Simulation summary

RPBE on rescaled r²SCAN geometries gives a pair of substitutional Cl and S atoms on the Mo sublattice of cubic Mo (molybdenum) (space group Im-3m) (108-site supercell, pair separation 4.49 Å, ideal site separation 4.46 Å, 1 common host neighbor) (remark: the same calculation in r2SCAN missed its lab check on indium's pairs in Cu and Ag; may not be converged with the k-mesh) a binding energy (positive for attraction) of -0.045 eV.